## In2ErPmTe4 in R-3m
PBEsol, at 300 K with vibrations results
atomic volume at 300 K with phonon contributions (PBEsol): 32.79 Å³/atom

## Pd6Er2B in Fm-3m
PBEsol, at 300 K with vibrations results
atomic volume at 300 K with phonon contributions (PBEsol): 15.67 Å³/atom

## Gd2SrB2N4 in Immm
PBEsol, at 300 K with vibrations results
atomic volume at 300 K with phonon contributions (PBEsol): 12.89 Å³/atom

## ZrBeB in I41md
PBEsol, at 300 K with vibrations results
atomic volume at 300 K with phonon contributions (PBEsol): 11.60 Å³/atom